PBEsol run on diamond-cubic germanium, Cr interstitial (Cr_i), q = +1, 5 unpaired spins finished: radial distance R of the 4 nearest Ge atoms from Cr = 2.58 angstrom, chromium–germanium separation for the 5th to 10th closest neighbouring germanium atoms = 2.87 angstrom